Simulation summary

| Compound | Space group | Case | Method | Remark | Highest optical phonon frequency at Γ [cm-1] |
|---|---|---|---|---|---|
| GeSiO4 | Cmmm | +2.4% uniaxial strain along [100], other dimensions held | PBEsol | without LO-TO splitting | 850 |